compound & space group & case & functional & isotropic ¹⁷O hyperfine coupling a [MHz] & axial ¹⁷O hyperfine coupling b (A∥ = a + 2b) [MHz] & quadrupole coupling eQVzz/h of ¹⁷O [MHz] & net spin on the atom (in its Voronoi cell) [electrons] \\
\hline
monoclinic hafnium oxide & P2_1/c & interstitial cobalt, charge +3, spin 1, about Ci symmetry, nucleus: O with 1 Co at 1.84 Å and 3 Hf at 2.19 to 2.28 Å, 1.84 Å from the atom with the most spin, mean of 2 alike & DD-PBE0 on HSE06 geometries & -2.63 & -3.32 & -5.18 & -0.004 \\